First-principles data

Task: estimate the DFT-PBEsol result for HfGe in Cmcm.
Answer: net magnetic moment μ 0.00 μB per atom

Q: What does DFT-r2SCAN give for Be4WN4 in P63/mmc?
A: The net magnetic moment μ is 0.00 μB per atom.

Q: What does DFT-r2SCAN give for BiScO3 in Pnma?
A: The net magnetic moment μ is 0.00 μB per atom.

Q: What does DFT-r2SCAN give for K4HgAs2 in R-3m?
A: The net magnetic moment μ is 0.00 μB per atom.